Computed values

When HfZrTiTeSe5 (Cm) is calculated with optPBE-vdW (remark: doubtful: it includes the strain energy of another functional's geometry), the mixing energy relative to HfZrTiTe6 and HfZrTiSe6 in the Cm structure is 7.294 meV per atom.